A neutral La monovacancy (VLa) in La<sub>2</sub>ZnCrO<sub>6</sub> (R-3) (40-atom supercell, referenced to the pure elements) was studied in GGA-PBEsol, where its defect formation energy equals 8.1 eV.

C incorporated on the N sublattice (CN) (next to 2 Nb and 4 Ta) in TaNb<sub>2</sub>N<sub>3</sub> (P2<sub>1</sub>/m) (substitution level 1/12) was studied in r²SCAN, where its substitution energy E<sub>sub</sub> equals 1.2 eV.

Within PET-MAD-S 1.6 (machine-learned potential), Mg<sub>3</sub>Ga(1 1 1) (Pm-3m) (film thickness 5.0 Å) is found to have a surface energy γ of 0.6 J/m^2.

Zn incorporated on the Au sublattice (ZnAu) (8-fold site) in Sr<sub>3</sub>Au<sub>9</sub>Ag<sub>2</sub> (C2/m) (substitution level 1/18) was studied in PET-OMat-S (machine-learned potential), where its substitution energy E<sub>sub</sub> equals -0.1 eV.

Within GGA-PBEsol, AgCu2 (P-3m1) is found to have an E<sub>f</sub> of 0.1 eV per atom.

Within GGA-PBEsol, MgLaSn (P63/mmc) is found to have an electronic DOS in a window of about ±0.4 eV centered on the Fermi energy of 0.538 states/eV per atom.

Within GGA-PBEsol, a neutral Te monovacancy (VTe) (site 3 of 3) in ordered PbSe<sub>0.375</sub>Te<sub>0.625</sub> (Pmm2) (32-atom supercell, referenced to the pure elements) is found to have a defect formation energy of 2.1 eV.

Ta<sub>2</sub>Ge (Pnma) was studied in r²SCAN, where its lattice constant a equals 6.803 Å, its length of lattice vector b equals 3.523 Å, its c lattice constant equals 8.443 Å, its calculated density equals 14.26 g/cm³, its average nearest-neighbour interatomic distance equals 2.612 Å and its shortest interatomic distance equals 2.580 Å.